DFT results

chalcopyrite BeP₂Sn, temperature: 300, carriers: holes, doping: 19 / r2SCAN meta-GGA / AMSET-calculated p-type mobility at 300 K along the axis with the second-highest mobility: 284 cm²/Vs / ratio of POP to total scattering rate for holes in the pristine crystal at T = 300 K: 91 % / polar optical phonon scattering rate of holes in the pure crystal at 300 K: 13.8 per ps / AMSET-calculated mobility at 300 K for a hole concentration of 10¹⁹ cm⁻³: 138 cm²/Vs / electrical conductivity σ computed with AMSET for 10¹⁹ cm⁻³ hole doping at 300 K: 221 S/cm / p-type PF_max (AMSET, best axis, 300 K): 32.6 μW/(cm K²)
AgBaHoSe₃ (Cmcm), temperature: 300, carriers: holes, doping: 19 / r2SCAN meta-GGA / AMSET-calculated p-type mobility at 300 K along the axis with the second-highest mobility: 17 cm²/Vs / ratio of POP to total scattering rate for holes in the pristine crystal at T = 300 K: 100 % / polar optical phonon scattering rate of holes in the pure crystal at 300 K: 146.3 per ps / AMSET-calculated mobility at 300 K for a hole concentration of 10¹⁹ cm⁻³: 41 cm²/Vs / electrical conductivity σ computed with AMSET for 10¹⁹ cm⁻³ hole doping at 300 K: 66 S/cm / p-type PF_max (AMSET, best axis, 300 K): 12.6 μW/(cm K²)
AgCd2AlSe4 (I-42m), temperature: 300, carriers: holes, doping: 19 / r2SCAN meta-GGA / AMSET-calculated p-type mobility at 300 K along the axis with the second-highest mobility: 9 cm²/Vs / ratio of POP to total scattering rate for holes in the pristine crystal at T = 300 K: 94 % / polar optical phonon scattering rate of holes in the pure crystal at 300 K: 133.6 per ps / AMSET-calculated mobility at 300 K for a hole concentration of 10¹⁹ cm⁻³: 12 cm²/Vs / electrical conductivity σ computed with AMSET for 10¹⁹ cm⁻³ hole doping at 300 K: 19 S/cm / p-type PF_max (AMSET, best axis, 300 K): 22.8 μW/(cm K²)